DFT results

Li2AgSb (F-43m), (111) surface by r2SCAN (remark: may be polar) -> surface energy 0.59 J/m²
MnVTe₃ (manganese vanadium telluride) (P3̄1c) by r2SCAN -> calculated band gap 0.00 eV
LiCuIn₂Se₄ (lithium copper indium selenide) (I4̄) by r2SCAN -> energy of formation -0.80 eV per atom
RbBeAs (rubidium beryllium arsenide) (P6₃/mmc) by r²SCAN+rVV10 -> net moment 0.00 μB per atom